According to r2SCAN meta-GGA, Ir5Y4 (P6_3/mmc) (remark: the magnetic order is undecided) has a highest magnetic moment on any atom of 0.22 Bohr magnetons, a volume magnetization μ0M of 0.00 T, a magnitude of the spin polarisation of the Fermi-level density of states of 0.00 % and a min(E_non-FM) − EFM of 0.0 meV per magnetic atom.

According to r2SCAN+rVV10, BiKO3 (C2/m) (no spin) has a formation enthalpy of -1.28 eV atom⁻¹.

At the r2SCAN meta-GGA level, AlCTi2 (R-3m) shows a V/N of 13.9 Å³/atom.

According to r2SCAN+rVV10, the (21-30) surface of TlBi2 (P6/mmm) has a γ_surf of 0.46 J m⁻².

According to r2SCAN meta-GGA, LiO4Rh2 (Pmn2_1) has a V/N of 10.3 Å³/atom.

According to r2SCAN meta-GGA, CHf2Si (P6_3/mmc) has a B0 of 172 GPa.

According to r2SCAN meta-GGA, the (001) surface plane of Bi3Mg4Rb4Rh (C2/m) has an Ead (intact CH4, r2SCAN) of -0.09 eV.

At the HSE06 hybrid DFT level, BiIn16O64V15 (P1) shows a calculated band gap of 3.41 eV.

At the r2SCAN meta-GGA level, the (001) surface plane of Au2B4Hf2Ti (Immm) shows a workfunction of 5.08 eV.

According to r2SCAN meta-GGA, the (10-11) surface plane of Rh9SrY2 (R-3m) has a workfunction of 2.99 eV.

At the HSE06 hybrid DFT level, Nd4O5Te (P-3m1) (remark: 4f moments left out) shows a net magnetization of 0.00 μ_B/atom.

At the r2SCAN meta-GGA level, the (10-11) surface of Ag3BiCl6 (R-3) shows a γ_surf of 0.18 J m⁻².

According to r2SCAN meta-GGA, He at an interstitial site in C8Sc6WZr2 (C2/m) (remark: in a cell of 17 atoms) has a binding energy of a single interstitial He atom of -0.52 eV and a relaxation volume Ω_rel of an interstitial helium atom of 2.5 Å^3.

At the r2SCAN meta-GGA level, BaCu3 (R-3m) shows a V/N of 21.4 Å³/atom.

According to r2SCAN meta-GGA, TiNbB2 (Cmcm) has a formation enthalpy of -0.75 eV atom⁻¹.

At the r2SCAN meta-GGA level, IrOSc3 (Cmcm) shows a G-modulus of 55 GPa and a Young's modulus of 146 GPa.